DFT results

Calculations on the ML SnSe2/ML In2S3 vdW heterostructure (In2S3 in the polar α-In2Se3 phase) (1×1 on 1×1 supercell, polar layer strained to match, polarization pointing away from SnSe2, which sits on the sixfold-coordinated side) with rev-vdW-DF2 with spin-orbit coupling (remark: not checked against measurements) yield an EV − E_vac for SnSe2 (E_vac taken beneath the polar layer) of -4.758 eV, an energy of the SnSe2 conduction band minimum minus that of the polar layer of 0.427 eV and a conduction band minimum of SnSe2 relative to the vacuum level below the polar layer of -4.075 eV.